{"compound": "Ba-Au-Zn-Ga compound Ba₂Au₄Zn₃Ga", "space_group": "P4̄m2, no. 115", "system": "+1.5% biaxial strain in the (001) plane", "method": "LDA", "calculated band gap [eV]": 0.00}
{"compound": "zirconium nickel silicide ZrNi₂Si₂", "space_group": "I4/mmm, no. 139", "system": "-1% biaxial strain in the (100) plane", "method": "HSE12", "calculated band gap [eV]": 0.00}
{"compound": "Mg-Ga compound MgGa₂", "space_group": "I4/mmm, no. 139", "method": "SCAN", "calculated band gap [eV]": 0.00}
{"compound": "C15 ZrCo₂", "space_group": "Fd3̄m, no. 227", "system": "+1% biaxial strain in the (001) plane", "method": "r²SCAN-L", "calculated band gap [eV]": 0.00}
{"compound": "WAu5", "space_group": "Cmmm", "method": "r²SCAN", "calculated band gap [eV]": 0.00}
{"compound": "Ta-Ti-V-W compound TaTi₃V₆W₂", "space_group": "R3̄m, no. 166", "system": "R-3m order with 50% unlike pairs", "method": "HSE06", "calculated band gap [eV]": 0.00}
{"compound": "Zr-Rh-Ga compound ZrRhGa", "space_group": "Pnma, no. 62", "method": "GGA-PBEsol", "calculated band gap [eV]": 0.00}
{"compound": "Pb2Sn4BeCdTe8", "space_group": "Fmmm", "method": "r²SCAN", "calculated band gap [eV]": 0.00}